| Compound | Symmetry | Case | Theory | Remark | a_iso(²⁷Al) [MHz] | ²⁷Al dipolar hyperfine coupling b (A_∥ = a_iso + 2b) [MHz] |
|---|---|---|---|---|---|---|
| α-aluminum(III) oxide | R3̄c | substitutional magnesium impurity at the aluminum site, charge 0, spin 1/2, about C1 symmetry, nucleus: Al with 6 O at 1.83 to 1.98 Å, 1.87 Å from the atom with the most spin | PBEsol on HSE06 geometries | the isotropic part lacks core polarization | -16.4 | 0.44 |
| aluminium nitride | - | substitutional arsenic impurity at the nitrogen site, charge +2, spin 1, about Cs symmetry, nucleus: Al with 3 N at 1.83 to 1.85 Å and 1 As at 2.37 Å, 2.37 Å from the atom with the most spin, mean of 2 alike | PBEsol on HSE06 geometries | the isotropic part lacks core polarization | -2.51 | 4.51 |